Computed values

| Compound | System | Method | Remark | Result |
|---|---|---|---|---|
| AlN(0001), with NH2 on three in four of the top Al atoms and NH3 on the rest | reaction N-H* + MoOCl4 → N-MoOCl3* + HCl, 1.00 nm² cell, gas at 10 Pa | transition-state theory on rev-vdW-DF2//r2SCAN+rVV10 | this method missed its lab check on sticking probabilities; other bonds change too; the polar slab has an unscreened field | log10 of the reaction probability per impingement at T = 250 °C -5.2 |
| gas-phase reaction HfCl4 + Si(OCH3)(OSiH3)3 → Hf(CH3O)Cl3 + SiCl(OSiH3)3 | second reactant: a molecular model of a methoxy group; surface modeled: silica | transition-state theory with Eckart tunneling on ωB97M-V//ωB97X-D3(BJ) | not checked against measurements; another of the model's groups binds in the highest saddle, which may lie too low; overstated, as the saddle lies below the reactants | decadic logarithm of the fraction of reactive collisions in the infinite-pressure limit at 100 °C -8.1; decadic logarithm of the fraction of reactive collisions in the infinite-pressure limit at 200 °C -8.0; decadic logarithm of the fraction of reactive collisions in the infinite-pressure limit at 300 °C -7.9; decadic logarithm of the fraction of reactive collisions in the infinite-pressure limit at 400 °C -7.8 |
| amorphous SiO2 with 4.1 OH per 100 Å² of surface | reaction [C4H9O3P]H* + Hf(NMe2)4 → [C4H9O3P]Hf(NMe2)3* + HNMe2 (Hf(NMe2)4 = tetrakis(dimethylamido)hafnium) at a full inhibitor layer of butylphosphonic acid (bound by BuPO3H2 + OH* → PC4H10O3* + H2O; 3.4 per nm²), less one molecule per cell,, in-plane cell area 1.45 nm², pressure of the gas 10 Pa | transition-state theory on ωB97M-V//r2SCAN+rVV10 | not checked against measurements; an upper limit; one patch of a glass that a learned potential made; the slab has a lower form; with estimated vibrations | log10 of the reaction probability per impingement at T = 250 °C 0.0 |
| Pt (111), bare | reaction H2 → H* + H*, in-plane cell area 1.07 nm², pressure of the gas 10 Pa | transition-state theory on rev-vdW-DF2//r2SCAN+rVV10 | r2SCAN+rVV10 missed its lab check on barriers; its electronic state is in doubt; no saddle was found | log10 of the reaction probability per impingement at T = 250 °C 0.0 |
| gas-phase formation of Ta(CH3O)Cl4 and HCl from TaCl5 and CH3OH by protonolysis | - | transition-state theory with Eckart tunneling on ωB97M-V//ωB97X-D3(BJ) | this method missed its lab check on rates; overstated, as the saddle lies below the reactants | decadic logarithm of the fraction of reactive collisions in the infinite-pressure limit at 100 °C -3.2; decadic logarithm of the fraction of reactive collisions in the infinite-pressure limit at 200 °C -3.5; decadic logarithm of the fraction of reactive collisions in the infinite-pressure limit at 300 °C -3.7; decadic logarithm of the fraction of reactive collisions in the infinite-pressure limit at 400 °C -3.8 |
| amorphous Si3N4 with 4.3 NH2 and 4.3 NH per nm² | reaction N-H* + SiH2I2 → N-SiH2I* + HI, 1.16 nm² cell, gas at 10 Pa | transition-state theory on HSE06-D3(BJ)//r2SCAN+rVV10 | r2SCAN+rVV10 missed its lab check on sticking probabilities; its edge-sharing tetrahedra may be unusually reactive; one patch of a glass that a learned potential made; the slab has a lower form | log10 of the reaction probability per impingement at T = 250 °C 0.0 |
| TiN (100), bare | reaction Mo(PhEt)2 → C16H19Mo* + H* (by C-H scission, on the surface's metal atoms; Mo(PhEt)2 = bis(ethylbenzene)molybdenum) at a full inhibitor layer of butylphosphonic acid (bound by BuPO3H2 → PC4H10O3* + ½ H2; 5.6 per nm²), less one molecule per cell,, in-plane cell area 1.78 nm², pressure of the gas 10 Pa | transition-state theory on rev-vdW-DF2//r2SCAN+rVV10 | not checked against measurements; from a constrained structure, not a true saddle; with estimated vibrations | log10 of the reaction probability per impingement at T = 250 °C -35.7 |
| gas-phase insertion reaction of SiCl2 with TiF4 giving Ti(SiCl2F)F3 | - | transition-state theory with Eckart tunneling on ωB97M-V//ωB97X-D3(BJ) | this method missed its lab check on rates; a lower saddle may exist; may be far slower at low pressure | decadic logarithm of the fraction of reactive collisions in the infinite-pressure limit at 100 °C -5.7; decadic logarithm of the fraction of reactive collisions in the infinite-pressure limit at 200 °C -5.5; decadic logarithm of the fraction of reactive collisions in the infinite-pressure limit at 300 °C -5.4; decadic logarithm of the fraction of reactive collisions in the infinite-pressure limit at 400 °C -5.3 |
| gas-phase protolysis MoO2Cl2 + (CH3)3CNH2 → MoO2((CH3)3CNH)Cl + HCl | - | transition-state theory with Eckart tunneling on ωB97M-V//ωB97X-D3(BJ) | this method missed its lab check on rates | decadic logarithm of the fraction of reactive collisions in the infinite-pressure limit at 100 °C -11.3; decadic logarithm of the fraction of reactive collisions in the infinite-pressure limit at 200 °C -10.3; decadic logarithm of the fraction of reactive collisions in the infinite-pressure limit at 300 °C -9.6; decadic logarithm of the fraction of reactive collisions in the infinite-pressure limit at 400 °C -9.0 |
| the gas-phase oxidative addition IrCl(CO)2 + SiH2Cl2 → Ir(SiH2Cl)Cl2(CO)2 | - | transition-state theory with Eckart tunneling on ωB97M-V//ωB97X-D3(BJ) | this method missed its lab check on rates; overstated, as the saddle lies below the reactants; may be far slower at low pressure | decadic logarithm of the fraction of reactive collisions in the infinite-pressure limit at 100 °C -1.6; decadic logarithm of the fraction of reactive collisions in the infinite-pressure limit at 200 °C -2.6; decadic logarithm of the fraction of reactive collisions in the infinite-pressure limit at 300 °C -3.2; decadic logarithm of the fraction of reactive collisions in the infinite-pressure limit at 400 °C -3.7 |
| gas-phase reaction MoCl5 + SiH(OSiH3)3 → MoHCl4 + SiCl(OSiH3)3 | second reactant: a molecular model of a hydride; surface modeled: silica | transition-state theory with Eckart tunneling on ωB97M-V//ωB97X-D3(BJ) | not checked against measurements | decadic logarithm of the fraction of reactive collisions in the infinite-pressure limit at 100 °C -11.2; decadic logarithm of the fraction of reactive collisions in the infinite-pressure limit at 200 °C -10.3; decadic logarithm of the fraction of reactive collisions in the infinite-pressure limit at 300 °C -9.6; decadic logarithm of the fraction of reactive collisions in the infinite-pressure limit at 400 °C -9.2 |
| amorphous Ta2O5 with 4.7 OH per 100 Å² of surface | reaction [C6H6N]* + MoCl5 → Cl* + [C6H6N]MoCl4 at a full inhibitor layer of aniline (bound by aniline + OH* → C6H6N* + H2O; 3.9 per nm²), less one molecule per cell,, in-plane cell area 1.27 nm², pressure of the gas 10 Pa | transition-state theory on HSE06-D3(BJ)//r2SCAN+rVV10 | not checked against measurements; an unconfirmed saddle; one patch of a glass that a learned potential made; the slab has a lower form; with estimated vibrations | log10 of the reaction probability per impingement at T = 400 °C -0.1 |
| W (110), bare | reaction [C4H9O3P]H* + MoO2Cl2 → [C4H9O3P]MoOCl2(OH)* at a full inhibitor layer of butylphosphonic acid (bound by BuPO3H2 → PC4H10O3* + ½ H2; 5.4 per nm²), less one molecule per cell,, in-plane cell area 1.48 nm², pressure of the gas 10 Pa | transition-state theory on rev-vdW-DF2//r2SCAN+rVV10 | not checked against measurements; from a constrained structure, not a true saddle; its electronic state is in doubt; the reference layer relaxed to a lower form; the top may be a constrained point on the way into the layer; with estimated vibrations | log10 of the reaction probability per impingement at T = 400 °C -3.6 |
| amorphous Al2O3 with 7.2 OH per 100 Å² of surface | reaction OH* + benzotriazole → C6H4N3* + H2O, in-plane cell area 1.11 nm², pressure of the gas 10 Pa | transition-state theory on rev-vdW-DF2//r2SCAN+rVV10 | this method missed its lab check on sticking probabilities; a higher saddle may lie on the way; one patch of a glass that a learned potential made; other bonds change too; the slab has a lower form | log10 of the reaction probability per impingement at T = 250 °C -2.2 |
| AlF3 + Zn(C2H5)2 → Al(C2H5)F2 + Zn(C2H5)F (gas-phase ligand exchange) | - | transition-state theory with Eckart tunneling on ωB97M-V//ωB97X-D3(BJ) | not checked against measurements; in ωB97M-V at 300 °C it's limited by the products' separation, so only an upper bound; part of the path wasn't followed, so the barrier may be higher; overstated, as the saddle lies below the reactants; the pair may be trapped as a complex | decadic logarithm of the fraction of reactive collisions in the infinite-pressure limit at 100 °C -6.1; decadic logarithm of the fraction of reactive collisions in the infinite-pressure limit at 200 °C -4.6; decadic logarithm of the fraction of reactive collisions in the infinite-pressure limit at 300 °C -3.7; decadic logarithm of the fraction of reactive collisions in the infinite-pressure limit at 400 °C -3.1 |
| gas-phase abstraction Ru(cymene)(tmm) + OH → Ru(cyclo[C(C(CH3)2)CHCHC(CH3)CHCH])(tmm) + H2O | cymene: p-cymene, tmm: trimethylenemethane | transition-state theory with Eckart tunneling on ωB97M-V//ωB97X-D3(BJ) | not checked against measurements; overstated, as the saddle lies below the reactants | decadic logarithm of the fraction of reactive collisions in the infinite-pressure limit at 100 °C -1.0; decadic logarithm of the fraction of reactive collisions in the infinite-pressure limit at 200 °C -1.6; decadic logarithm of the fraction of reactive collisions in the infinite-pressure limit at 300 °C -2.0; decadic logarithm of the fraction of reactive collisions in the infinite-pressure limit at 400 °C -2.3 |
| the gas-phase reaction Si(CH3)3(NHSi(CH3)3) + B(OH)(OSiH3)2 → Si(CH3)3(OB(OSiH3)2) + Si(CH3)3(NH2) | second reactant: a molecular model of boron's hydroxyl; surface modeled: silica | transition-state theory with Eckart tunneling on ωB97M-V//ωB97X-D3(BJ) | not checked against measurements | decadic logarithm of the fraction of reactive collisions in the infinite-pressure limit at 100 °C -17.6; decadic logarithm of the fraction of reactive collisions in the infinite-pressure limit at 200 °C -15.5; decadic logarithm of the fraction of reactive collisions in the infinite-pressure limit at 300 °C -14.1; decadic logarithm of the fraction of reactive collisions in the infinite-pressure limit at 400 °C -13.2 |
| the gas-phase insertion SiF4 + SiCl2 → SiCl2FSiF3 | - | transition-state theory with Eckart tunneling on ωB97M-V//ωB97X-D3(BJ) | this method missed its lab check on rates; may be far slower at low pressure | decadic logarithm of the fraction of reactive collisions in the infinite-pressure limit at 100 °C -15.5; decadic logarithm of the fraction of reactive collisions in the infinite-pressure limit at 200 °C -13.2; decadic logarithm of the fraction of reactive collisions in the infinite-pressure limit at 300 °C -11.7; decadic logarithm of the fraction of reactive collisions in the infinite-pressure limit at 400 °C -10.6 |
| bare Mo(110) | reaction MoO2Cl2 → MoO2Cl* + Cl* at a full inhibitor layer of hexamethyldisilazane (bound by SiMe3(NHSiMe3) → SiC3H10N* + SiC3H9*; 1.3 per nm²), less one molecule per cell,, 1.54 nm² cell, gas at 10 Pa | transition-state theory on r2SCAN+rVV10 | not checked against measurements; an upper limit; with estimated vibrations | log10 of the reaction probability per impingement at T = 400 °C 0.0 |
| the gas-phase oxidative addition Ru(C2H5)Cp(CO) + CH4 → RuH(C2H5)(CH3)Cp(CO) | - | transition-state theory with Eckart tunneling on ωB97M-V//ωB97X-D3(BJ) | this method missed its lab check on rates; a lower saddle may exist; may be far slower at low pressure | decadic logarithm of the fraction of reactive collisions in the infinite-pressure limit at 100 °C -14.5; decadic logarithm of the fraction of reactive collisions in the infinite-pressure limit at 200 °C -12.3; decadic logarithm of the fraction of reactive collisions in the infinite-pressure limit at 300 °C -10.9; decadic logarithm of the fraction of reactive collisions in the infinite-pressure limit at 400 °C -9.8 |
| the gas-phase ligand exchange SiH3N(CH3)2 + Al(C2H5)3 → SiH3CH2CH3 + Al(N(CH3)2)(C2H5)2 | - | transition-state theory with Eckart tunneling on ωB97M-V//ωB97X-D3(BJ) | not checked against measurements; overstated, as the saddle lies below the reactants | decadic logarithm of the fraction of reactive collisions in the infinite-pressure limit at 100 °C -8.4; decadic logarithm of the fraction of reactive collisions in the infinite-pressure limit at 200 °C -8.2; decadic logarithm of the fraction of reactive collisions in the infinite-pressure limit at 300 °C -8.0; decadic logarithm of the fraction of reactive collisions in the infinite-pressure limit at 400 °C -7.9 |
| CrO2Cl2 + BH3 → CrH(O)2Cl + BH2Cl (gas-phase ligand exchange) | - | transition-state theory with Eckart tunneling on ωB97M-V//ωB97X-D3(BJ) | not checked against measurements; overstated, as the saddle lies below the reactants | decadic logarithm of the fraction of reactive collisions in the infinite-pressure limit at 100 °C -2.8; decadic logarithm of the fraction of reactive collisions in the infinite-pressure limit at 200 °C -3.0; decadic logarithm of the fraction of reactive collisions in the infinite-pressure limit at 300 °C -3.2; decadic logarithm of the fraction of reactive collisions in the infinite-pressure limit at 400 °C -3.3 |
| the gas-phase insertion Pt(MeCp)(CH3)3 + SiH2 → Pt(SiH2CH3)(MeCp)(CH3)2 | - | transition-state theory with Eckart tunneling on ωB97M-V//ωB97X-D3(BJ) | this method missed its lab check on rates; a lower saddle may exist; may be far slower at low pressure | decadic logarithm of the fraction of reactive collisions in the infinite-pressure limit at 100 °C -8.1; decadic logarithm of the fraction of reactive collisions in the infinite-pressure limit at 200 °C -7.6; decadic logarithm of the fraction of reactive collisions in the infinite-pressure limit at 300 °C -7.2; decadic logarithm of the fraction of reactive collisions in the infinite-pressure limit at 400 °C -6.9 |
| gas-phase reaction Hf(CH3O)(MeCp)2(CH3) + C6H5OH → Hf(OC6H5)(CH3O)(MeCp)2 + CH4 | second reactant: a molecular model of a phenolic hydroxyl; surface modeled: an oxidised carbon mask, or a resist | transition-state theory with Eckart tunneling on ωB97M-V//ωB97X-D3(BJ) | not checked against measurements | decadic logarithm of the fraction of reactive collisions in the infinite-pressure limit at 100 °C -10.9; decadic logarithm of the fraction of reactive collisions in the infinite-pressure limit at 200 °C -10.2; decadic logarithm of the fraction of reactive collisions in the infinite-pressure limit at 300 °C -9.7; decadic logarithm of the fraction of reactive collisions in the infinite-pressure limit at 400 °C -9.3 |